Computed values

crystal  symmetry  system  functional  remark  isotropic hyperfine parameter a for ²⁷Al [MHz]  axial part b of the aluminum-27 hyperfine interaction (A∥ = A_iso + 2b) [MHz]
wurtzite aluminum nitride  P6_3mc, No. 186  Zn substituting for Al, charge +1, spin 1, about Cs symmetry, nucleus: Al with 4 N at 1.88 to 1.89 Å, 3.74 Å from the atom with the most spin, mean of 2 alike  DD-PBE0 on HSE06 geometries  the isotropic part lacks core polarization  -4.32  0.80
θ-Al2O3  C2/m  Mg on Al's site next to Si on Al's site, charge -1, spin 1/2, on the Al site with 4 O at a mean 1.77 Å and the Al site with 6 O at a mean 1.93 Å, about C1 symmetry, nucleus: Al with 6 O at 1.82 to 2.05 Å, 3.31 Å from the atom with the most spin  PBEsol on HSE06 geometries  this charge is never the stable one; the isotropic part lacks core polarization  88.4  3.31